First-principles data

We ran SCAN+rVV10 on Ca$_2$AlGaO$_5$ (Cm, #8) and found that its volume is 11.7 Å³ per atom.
We ran evGW0@PBEsol on SnGe$_3$O$_4$ (Pm, #6) and found that its calculated band gap is 1.51 eV.
When W$_2$Ru$_2$CN (Imm2, #44) is calculated with optB88-vdW, the density of states within about 0.2 eV of the Fermi level is 0.644 states/eV per atom.
When CsRbLi$_2$SnSe$_4$ (P2, #3) is calculated with r²SCAN+D3(BJ), the mean electron effective mass is 0.38 electron masses.
We ran DD-r²SCANH on Zn$_5$S$_3$Se$_2$ (C2, #5) and found that its calculated band gap is 3.42 eV.
When Ti$_2$Pt$_2$Ni$_2$InAl (P$\bar{4}$m2, #115) is calculated with SevenNet-0 (machine-learned potential), the volume is 15.0 Å³ per atom.
We ran DFT-r2SCAN on Sn$_2$OFBr (Cmme, #67) (+3.6% [010]/[001] shear strain) (remark: without LO-TO splitting) and found that its highest zone-center phonon frequency is 427 cm⁻¹.
We ran DFT-PBEsol on Sn$_2$Cd$_4$SeTe$_5$ (P3m1, #156) and found that its lowest optical phonon at the zone centre (negative if imaginary) is 29.05 cm⁻¹.
When beta-gallium(II) sulfide (P6$_3$/mmc, #194) ([11$\bar{2}$0] axis strained uniaxially by +3%) is calculated with r²SCAN+D3(BJ), the energy relative to the unstrained cell is 6.376 meV/atom and the uniaxial stress, positive in tension is 3.088 GPa.
When K$_4$BeBi$_2$ (R$\bar{3}$m, #166) is calculated with DFT-PBEsol, the shear modulus (Hill average) is 4.79 GPa, the Young's modulus (Hill average) is 12.78 GPa, the elastic constant C11 is 22.77 GPa, the elastic constant C12 is 8.16 GPa, the elastic constant C13 is 5.31 GPa and the elastic constant C33 is 33.77 GPa.
When CaGa$_2$S$_2$Te$_2$ (C2, #5) is calculated with DFT-r2SCAN (remark: doubtful: a label or description may not fit the structure that was computed), the mean distance from the Ca site to its 4 nearest neighbours is 3.004 Å.
When ZnCdOS (Cc, #9) is calculated with vdW-DF2, the calculated band gap is 0.39 eV.
When AuAl (Pm$\bar{3}$m, #221) is calculated with DFT-HSE06, the formation energy is -0.24 eV per atom. Experiment gives AuAl (phase not stated) a formation enthalpy of -18.5 kcal/mol (298 K).
We ran PET-OMat-S (machine-learned potential) on HgIn$_4$Bi$_4$Se (R3m, #160) and found that its formation energy is -0.02 eV per atom.
We ran GFN1-xTB (tight binding) on lead diselenide (PbSe$_2$) (I4/mcm, #140) and found that its lowest optical phonon at the zone centre (negative if imaginary) is 35.75 cm⁻¹.
We ran DFT-HSE06 on YCr$_2$SiP (I4mm, #107) (remark: not the ground state) and found that its density of states within about 0.2 eV of the Fermi level is 0.348 states/eV per atom, its spin polarisation near the Fermi level is 9.51 % and its largest spin moment on one atom is 3.328 μB.
When Ta3Pt (Pm-3n) is calculated with MS0, the density of states within about 0.2 eV of the Fermi level is 1.197 states/eV per atom.
We ran PET-OMAD-S (machine-learned potential) on InAl$_5$As$_3$Sb$_3$ (P3m1, #156) (remark: without LO-TO splitting) and found that its highest zone-center phonon frequency is 353 cm⁻¹.
We ran DFT-HSE06 on TiPt5 (Cmmm) (on the lattice of TiRu5) and found that its density of states within about 0.2 eV of the Fermi level is 0.515 states/eV per atom.
We ran BEEF-vdW on AlB2-type tantalum diboride and found that its resistivity times mean free path, ρλ (along c) is 5.600 10⁻¹⁶ Ω m².
We ran DFT-PBEsol on TiVW$_2$ (P4/mmm, #123) and found that its resistivity times mean free path, ρλ (in the basal plane) is 4.555 10⁻¹⁶ Ω m² and its resistivity times mean free path, ρλ (along c) is 5.343 10⁻¹⁶ Ω m².
We ran DFT-PBEsol on Ru$_4$Zn$_2$GaGe (P4/mmm, #123) and found that its lowest optical phonon at the zone centre (negative if imaginary) is 59.68 cm⁻¹, its resistivity from phonons at 300 K (in the basal plane) is 14.16 μΩ cm, its resistivity from phonons at 300 K (along c) is 14.71 μΩ cm, its electron-phonon coupling constant λ is 0.508 and its electrons' mean free path at 300 K is 4.138 nm.
We ran DFT-HSE06 on GaAl3SbAs3 (P3m1) and found that its calculated band gap is 0.71 eV.
We ran MACE-MPA-0 (machine-learned potential) on TaZrC$_2$ (Pmmn, #59) and found that its formation energy is -0.81 eV per atom.